Computed values

formula  space group  method  result
tetragonal Cs2F6Ru  I4/mmm  r²SCAN  electron occupation of the 5p subshell per cesium atom 6.0; occupied Cs 5p band centre relative to the VBM -7.31 eV; electron occupation of the 4d subshell per ruthenium atom 5.6; occupied Ru 4d band centre relative to the VBM -4.08 eV; electron occupation of the 2p subshell per fluorine atom 5.6; occupied F 2p band centre relative to the VBM -4.67 eV
LaRh2SnGe  P4/nmm  r²SCAN  ratio of absorption cross-section to particle volume for a small sphere suspended in water at wavelengths of 400 to 700 nm 19 μm²/μm³; ratio of absorption cross-section to particle volume for a small sphere suspended in water at wavelengths of 700 to 1350 nm 6.3 μm²/μm³
rhombohedral Au5MnY3  R-3  r²SCAN  density of electronic states at ε_F 0.54 per eV per atom
BaMg3Ni  Pm-3m  r²SCAN  ratio of absorption cross-section to particle volume for a small sphere suspended in water at wavelengths of 400 to 700 nm 16 μm²/μm³; ratio of absorption cross-section to particle volume for a small sphere suspended in water at wavelengths of 700 to 1350 nm 8.6 μm²/μm³